DFT results

Sb4SeS3Te2 in Pm / PET-MAD-S 1.6+D3(BJ) (machine-learned potential) / G_VRH: 13.72 GPa / VRH-averaged elastic modulus E: 34.31 GPa / highest Γ-point phonon frequency of the simulation cell: 273.2 cm^-1 / energy of mixing ΔE_mix (reference states: Sb2Se2Te and Sb2S2Te, both in space group R-3m): -3.661 meV/atom / Poisson's ratio (Hill): 0.251
Ga4SbP3 in P-43m / PBEsol / G_VRH: 45.20 GPa / VRH-averaged elastic modulus E: 112.5 GPa / energy of mixing ΔE_mix (reference states: GaP and GaSb, both in space group F-43m): 60.43 meV/atom / Poisson's ratio (Hill): 0.245 / estimated Vickers hardness (empirical correlation): 6.825 GPa / polycrystalline P-wave velocity: 5.362 km/s